Simulation summary

crystal & system & method & remark & Δ$_r$E for separately adsorbed species [eV] \\
\hline
elementary step BH$_3$* → BH$_2$* + H* on B-covered Ir(111) with 21.3 preadsorbed B atoms per nm² & periodic surface cell of 1.03 square nanometres & rev-vdW-DF2 & not checked against measurements; the surface itself rearranges; the layer rearranges into a higher form than its reference, and a lower one may exist; the search may have missed a lower arrangement of the layer & -0.82 \\
the reaction BCl* → B* + Cl* on Rh(100) & - & optB88-vdW//rev-vdW-DF2 & not checked against measurements & -0.63 \\